Calculated properties

InGaB2As4 (space group P1), (010) surface plane, thickness t = 5.5 Å; DFT (PBEsol); surface energy: 0.71 J/m2